Calculated properties

Q: What does PBEsol ΔSCF on r2SCAN+rVV10 geometries give for a surface Ga atom (bonded to 3 N, and to O of the adsorbate; level with the adsorbate-free surface's top heavy atom) beside intact adsorbed O2 on clean GaN(10-10) surface (surface coverage 1.01 nm⁻²) (remark: its lab check passed, but had no case like this)?
A: The ΔBE(Ga 2p3/2) vs. the substrate peak is 0.45 eV.

Task: estimate the HSE06 ΔSCF on r2SCAN+rVV10 geometries result for a surface Ga atom (bonded to 3 As, and to N of the adsorbate; 0.1 Å below the adsorbate-free surface's top heavy atom) beside the adsorbed product of the step NH3 → NH2* + H* (NH3 dissociates at a bond to H) on clean GaAs(110) surface (surface coverage 0.74 nm⁻²) (remark: its lab check passed, but had no case like this; the product may have lower forms).
Answer: ΔBE(Ga 2p3/2) vs. the substrate peak -0.29 eV

Task: estimate the PBEsol ΔSCF on r2SCAN+rVV10 geometries result for a surface Ga atom (bonded to 5 O, and to O of the adsorbate; 1.7 Å below the adsorbate-free surface's top heavy atom) beside the adsorbed product of the step O-ZnEt* + H2O → O-Zn(OH)* + C2H6 (earlier: ZnEt2 binds at O-H and loses Et as C2H6) on hydroxylated β-Ga2O3(010), with 5.8 terminal OH and 5.8 bridging OH per nm² (coverage 0.73 per nm²) (remark: its lab check passed, but had no case like this; the product may have lower forms).
Answer: ΔBE(Ga 2p3/2) vs. the substrate peak 0.10 eV

Q: What does PBEsol ΔSCF on r2SCAN+rVV10 geometries give for a surface Ga atom (bonded to 3 As, and to O of the adsorbate; 2.6 Å below the adsorbate-free surface's top heavy atom) beside intact adsorbed O2 on clean In0.5Ga0.5As(110) surface (surface coverage 0.69 nm⁻²) (remark: its lab check passed, but had no case like this; the alloy is an ordered stand-in; a bond of the surface opens)?
A: The ΔBE(Ga 2p3/2) vs. the substrate peak is 0.09 eV.